DFT results

crystal	symmetry	system	functional	maximum host-atom displacement [Å]
HfNbPtS6	P3m1	neutral interstitial Pt (Pt_i), cell size N_atoms = 36	r2SCAN+D3(BJ)	0.094
Y8GaAl2	P-1	neutral interstitial Y (Y_i), cell size N_atoms = 33	DFT-r2SCAN	3.050